Computed values

Calculations on the band of the rock of CH3 bonded to N (the highest in wavenumber of 3 such; 3 modes per cell) at the reacting site after the step O-H* + Mo(NMe2)4 → O-Mo(NMe2)3* + HNMe2 on low-cristobalite SiO2(101) (single-silanol coverage: 4.9 nm⁻²) (A_cell = 1.6 nm²) with PBEsol (remark: not checked against measurements; the product may have lower forms; rough, from few k-points) yield a sum of the two in-plane components of the infrared intensity per cell of 9.1 km/mol.